tetragonal Au2LaPt (I4/mmm)
functional: WC+SOC
density of states N(E) averaged over approximately EF ± 0.2 eV: 0.447 states/eV per atom
Fermi-surface average of vF: 4.672 10⁵ m/s

tetragonal NiPd2Sc3 (P4/mmm), uniaxial strain ε = -3% along [110]
functional: HSE06
density of states N(E) averaged over approximately EF ± 0.2 eV: 0.488 states/eV per atom
uniaxial stress (+ tensile, − compressive): -3.987 GPa

Mg2Au3Sb (P-3m1), on the lattice of Mg2Ir3Sb
functional: PBEsol
density of states N(E) averaged over approximately EF ± 0.2 eV: 0.282 states/eV per atom
direction-averaged Drude plasma frequency: 6.163 eV
free-carrier plasma energy in the ab plane: 5.987 eV
Drude plasma energy ħω_p along the c axis: 6.501 eV
orientation-averaged ρλ product: 12.01 10⁻¹⁶ Ω m²
(ρλ)_ab: 12.36 10⁻¹⁶ Ω m²

hexagonal N5Ta4Ti (P-6m2)
functional: r2SCAN+SOC
density of states N(E) averaged over approximately EF ± 0.2 eV: 0.290 states/eV per atom

tetragonal BaCa2Mg (P4/mmm)
functional: HISS+SOC
density of states N(E) averaged over approximately EF ± 0.2 eV: 1.000 states/eV per atom
Fermi-surface average of vF: 3.401 10⁵ m/s

hexagonal InNb3 (P6_3/mmc)
functional: HSE03
density of states N(E) averaged over approximately EF ± 0.2 eV: 0.990 states/eV per atom

Sc2RuIr (Fm-3m), on the lattice of Sc2RuCo
functional: LDA
density of states N(E) averaged over approximately EF ± 0.2 eV: 0.384 states/eV per atom
Fermi-surface average of vF: 8.236 10⁵ m/s

orthorhombic RuTa5 (Cmmm)
functional: r2SCAN+SOC
density of states N(E) averaged over approximately EF ± 0.2 eV: 0.786 states/eV per atom

monoclinic Hf2MoN2V (Pm)
functional: LDA
density of states N(E) averaged over approximately EF ± 0.2 eV: 0.597 states/eV per atom

orthorhombic Al4Cu2IrNi (Pmmm)
functional: r2SCAN
density of states N(E) averaged over approximately EF ± 0.2 eV: 0.322 states/eV per atom

Co3Si (P63/mmc)
functional: rSCAN
density of states N(E) averaged over approximately EF ± 0.2 eV: 0.930 states/eV per atom

tetragonal C4NbTi2W (P4mm)
functional: HISS
density of states N(E) averaged over approximately EF ± 0.2 eV: 0.257 states/eV per atom

trigonal Cu2Ga2MgSr (P-3m1), fixed SrMgAu2Ga2 cell
functional: r2SCAN+SOC
density of states N(E) averaged over approximately EF ± 0.2 eV: 0.351 states/eV per atom

tetragonal P2Rh3 (P-4m2)
functional: BEEF-vdW
density of states N(E) averaged over approximately EF ± 0.2 eV: 0.523 states/eV per atom

tetragonal AgAl2Cu (I4/mmm)
functional: PBEsol
density of states N(E) averaged over approximately EF ± 0.2 eV: 0.378 states/eV per atom
Fermi-surface average of vF: 8.903 10⁵ m/s
direction-averaged Drude plasma frequency: 8.186 eV
free-carrier plasma energy in the ab plane: 8.124 eV
Drude plasma energy ħω_p along the c axis: 8.308 eV
orientation-averaged ρλ product: 7.883 10⁻¹⁶ Ω m²

hexagonal Co2GeNiSi (P-6m2), under 12 GPa
functional: revTPSS
density of states N(E) averaged over approximately EF ± 0.2 eV: 0.816 states/eV per atom

rhombohedral ordered InP0.2Sb0.8 (R3m), (0001) biaxial strain, ε = -3%
functional: PBEsol
density of states N(E) averaged over approximately EF ± 0.2 eV: 0.044 states/eV per atom
E(ε) − E(0): 18.06 meV per atom
average in-plane stress (tensile positive): -3.061 GPa

hexagonal Mo3Rh (P6_3/mmc), fixed Ru3Rh cell
functional: AM05
density of states N(E) averaged over approximately EF ± 0.2 eV: 1.180 states/eV per atom

orthorhombic Au2GaSnSr (Imm2)
functional: r2SCAN-L
density of states N(E) averaged over approximately EF ± 0.2 eV: 0.463 states/eV per atom

Ge3Te4 (R-3m)
functional: HSE06
remark: doubtful
density of states N(E) averaged over approximately EF ± 0.2 eV: 0.515 states/eV per atom

hexagonal BaCuSn (P6_3/mmc)
functional: HSEsol+SOC
density of states N(E) averaged over approximately EF ± 0.2 eV: 0.554 states/eV per atom

1T-Se2V (P-3m1), (0001) biaxial strain, ε = +1.6%
functional: HSE06+D3(BJ)
density of states N(E) averaged over approximately EF ± 0.2 eV: 0.221 states/eV per atom
spin polarization near the Fermi level: 87.39 %
maximum local spin moment: 1.308 μ_B
E(ε) − E(0): 4.300 meV per atom
average in-plane stress (tensile positive): 2.092 GPa

rhombohedral CZnZr2 (R-3m)
functional: PBEsol
density of states N(E) averaged over approximately EF ± 0.2 eV: 0.338 states/eV per atom
Fermi-surface average of vF: 4.545 10⁵ m/s
G_VRH: 83.16 GPa
E_VRH: 202.7 GPa
C11: 279.4 GPa
C12: 64.08 GPa

tetragonal CoIn2 (I4/mcm)
functional: r2SCAN
remark: doubtful
density of states N(E) averaged over approximately EF ± 0.2 eV: 0.650 states/eV per atom
G_VRH: 53.25 GPa
E_VRH: 135.9 GPa
C11: 159.3 GPa
C12: 65.18 GPa
C13: 59.88 GPa

tetragonal CCuIrY2 (P4/mmm)
functional: MS0
density of states N(E) averaged over approximately EF ± 0.2 eV: 0.286 states/eV per atom

ZrS (P4/nmm), +2% biaxial strain in the (001) plane, other dimensions held
functional: LDA (VWN)
remark: doubtful
density of states N(E) averaged over approximately EF ± 0.2 eV: 0.730 states/eV per atom
Fermi-surface average of vF: 4.688 10⁵ m/s

monoclinic Ag2La2O5 (C2/m), under 4 GPa
functional: HSE06
density of states N(E) averaged over approximately EF ± 0.2 eV: 0.188 states/eV per atom

hexagonal FeGa2Si (P6_3/mmc)
functional: r2SCAN-L
density of states N(E) averaged over approximately EF ± 0.2 eV: 0.414 states/eV per atom

Cu3Au-type Ni3Pt
functional: HSEsol
remark: doubtful: the run may have ended in a false, metastable or unconverged electronic or spin state
density of states N(E) averaged over approximately EF ± 0.2 eV: 0.651 states/eV per atom
spin polarization near the Fermi level: -68.94 %
maximum local spin moment: 1.040 μ_B

Pt
functional: PBEsol
density of states N(E) averaged over approximately EF ± 0.2 eV: 1.790 states/eV per atom
Fermi-surface average of vF: 4.316 10⁵ m/s
direction-averaged Drude plasma frequency: 8.908 eV
orientation-averaged ρλ product: 3.433 10⁻¹⁶ Ω m²
measured: plasma energy = 5.15 eV (fcc, optical)

monoclinic GeInSb (Cm), fixed InGeBi cell
functional: optB88-vdW
density of states N(E) averaged over approximately EF ± 0.2 eV: 0.576 states/eV per atom
Fermi-surface average of vF: 8.569 10⁵ m/s

tetragonal SbScTe (P4/nmm), fixed ScSbSe cell
functional: SOGGA
density of states N(E) averaged over approximately EF ± 0.2 eV: 0.353 states/eV per atom